ordered Sc<sub>0.25</sub>Ga<sub>0.25</sub>Al<sub>0.5</sub>N (#25)
functional: DFT (PBEsol)
ε<sub>∞</sub> (isotropic average): 7.311

B2PN (Cm)
functional: DFT (LDA)
remark: doubtful
ε<sub>∞</sub> (isotropic average): 8.177
directionally averaged long-wavelength refractive index: 2.860

Li2BrCl (P4/mmm)
functional: DFT (PBE)
ε<sub>∞</sub> (isotropic average): 3.173
directionally averaged long-wavelength refractive index: 1.781
extraordinary minus ordinary refractive index: -0.008

lithium metagermanate (Li<sub>2</sub>GeO<sub>3</sub>) (#36)
functional: DFT (PBEsol)
ε<sub>∞</sub> (isotropic average): 3.062
directionally averaged long-wavelength refractive index: 1.750
lab value: refractive index = 1.73 (orthorhombic, at 589 nm, single value)

ilmenite-type zinc metastannate
functional: DFT (PBEsol)
ε<sub>∞</sub> (isotropic average): 4.806
directionally averaged long-wavelength refractive index: 2.192

CaCl2-type calcium bromide (#58)
functional: DFT (PBEsol)
ε<sub>∞</sub> (isotropic average): 3.315
directionally averaged long-wavelength refractive index: 1.821

ordered Na<sub>1.25</sub>Li<sub>0.75</sub>O (#215)
functional: DFT (PBEsol)
ε<sub>∞</sub> (isotropic average): 3.096
directionally averaged long-wavelength refractive index: 1.760
extraordinary minus ordinary refractive index: 0.000

Cu2InAlO4 (C2/m)
functional: DFT (PBEsol)
remark: doubtful
ε<sub>∞</sub> (isotropic average): 5.486
directionally averaged long-wavelength refractive index: 2.342